First-principles data

According to r²SCAN, Fe on Ga's site next to a vacancy of N in wurtzite GaN (P63mc) (net spin 4 μB at charge 0 and 3 μB at charge -1) (remark: such barriers missed their lab check, and real ones can be far lower) has an E_b,n (classical, CC diagram, q = 0 before capture) of 0.00 eV, a nonradiative electron capture barrier in the Marcus approximation, charge state 0 before capture of 0.00 eV and a hole capture barrier from Marcus theory (initial charge state -1) of 0.34 eV.

According to PBEsol ΔSCF on r2SCAN+rVV10 geometries, an F atom (bonded to Ti; accepting an H bond from O; one of 2 alike) of intact adsorbed TiF4 on hydroxylated monoclinic HfO2(-111) surface (2.3 terminal OH/nm², 2.3 bridging OH/nm²) (coverage 0.76 × 10¹⁴ cm⁻²) (remark: not checked against measurements) has a F 1s core-level shift (CLS) from the line of F bound to Ti in gas-phase TiF4 of -3.04 eV.

According to r2SCAN+rVV10 with HSE06 band edges, Zn on Bi's site in rhombohedral Bi2Te3 (R-3m) (with the pure elements as reservoirs) (remark: not checked against measurements) has a formation energy with the Fermi level at midgap of 0.17 eV and a preferred defect charge q with the electron chemical potential at mid-gap of -1 e.

At the r²SCAN level, V diffusing along the (10-12)[1-210] STGB of hcp Ru (remark: this method missed its lab check) shows a segregation energy referenced to the solute's lowest-energy site in bulk Ru (negative values favor segregation) of -0.42 eV.

At the HISS + one-dimensional multiphonon theory with HSE06 coupling level, Pb on Al's site in α-Al2O3 (R-3c) (net spin 0 μB at charge +1 and 1 μB at charge 0) (remark: other routes probably dominate; such values missed their lab check badly, and real capture can be far faster) shows a direct multiphonon-emission cross section for conduction-band electron capture at 300 K, q = +1 of 9.6e-23 cm².

At the PBEsol ΔSCF on HSE06 geometries level, an O atom (bonded to 1 Si at 1.60 Å and 1 Ga at 1.82 Å with an angle of 126°; 2.5 Å from the defect's centre; 0.9 Å into the amorphous SiO2 from the interface at the Ga face (0001) of GaN) at a Ga dangling bond (backed by three N) with added OH (charge 0; 0.4 Å into the amorphous SiO2 from the interface at the Ga face (0001) of GaN) in a stack of SiO2 on the polar faces of GaN (remark: atoms' shifts narrowly missed their lab check; one small model of the interface) shows an O 1s binding energy shift with respect to the same atom without the defect of -0.54 eV, an initial-state O 1s binding energy shift relative to the same atom in the defect-free structure of -0.86 eV and a final-state contribution to the O 1s core-level shift relative to the same atom without the defect of 0.32 eV.

At the binary-encounter-Bethe (BEB) theory on G0W0 levels//ωB97X-D3(BJ) level, gaseous TaCl3(OtBu) (name: (tert-butoxo)trichlorotantalum) (remark: not checked against measurements) shows a total ionization cross section at an incident electron energy of 8 eV of 0.126 Å², a total ionization cross section at an incident electron energy of 10 eV of 0.385 Å², a total ionization cross section at an incident electron energy of 12 eV of 0.802 Å², a total ionization cross section at an incident electron energy of 15 eV of 3.83 Å², a total ionization cross section at an incident electron energy of 20 eV of 10.3 Å² and a total ionization cross section at an incident electron energy of 30 eV of 19.3 Å².

According to RPBE on rescaled rev-vdW-DF2 geometries, a layer of atomic H on the Mo(100) surface (15.1 H atoms/nm²) (remark: the same calculation in rev-vdW-DF2 missed its lab check on pure metals) has a mean adsorption energy per adsorbed H atom w.r.t. ½ H2 in the gas phase, negative if exothermic of -0.47 eV.